Calculated properties

orthorhombic SnPb3SSe2Te (Pmm2)
functional: DFT-PBEsol
E_form: -0.46 eV atom⁻¹